RuAl (Pm-3m), Bi migration by the vacancy mechanism, on Al's site, paired with a vacancy of Al | r²SCAN (remark: this method missed its lab check; a structure wasn't relaxed in its final electronic state; an upper bound; the vacancy wasn't relaxed in its final electronic state) | Q at fixed vacancy concentration 3.03 eV
tungstenite (WS2) (P6_3/mmc), H_i center, total magnetic moment 0 μB for q = +1 and 1 μB for q = 0, metastable configuration at q = +1 | DD-r²SCAN | (+/0) charge transition level above the VBM 0.91 eV | (+/0) charge transition level below the CBM 0.60 eV
amorphous Ga-Zn mixed oxide with a molar Ga-to-Zn ratio of 5:1, Ga atom (with a share of the trapped electrons; neighbours O at 1.87, 1.88 and 1.90 Å; nearest metal Ga at 2.46 Å; 1.63 Å from the defect) at an O vacancy (charge 0; the missing O was bonded to 3 Ga; nearest metals Ga at 1.5 Å, Ga at 1.6 Å, Ga at 2.1 Å, Ga at 3.6 Å and Ga at 3.7 Å) | r²SCAN (remark: such values missed their lab check; a learned potential made the glass) | quadrupole interaction constant C_Q of the ⁷¹Ga nucleus 22.7 MHz | asymmetry parameter of the nuclear quadrupole interaction 0.76
magnesium- and hafnium-codoped wurtzite GaN, with 16.7% and 16.7% of cation sites occupied, respectively, (0001)-oriented film at -2% epitaxial strain, biaxial, one Ga32Mg8Hf8N48 special quasirandom structure, uniform switching through the hexagonal layered (h-BN-type) phase | r²SCAN+rVV10 | V_TS per cation 22.82 Å^3 | transition-state c/a ratio 1.589 | calculated electronic band gap (at the transition state) 1.95 eV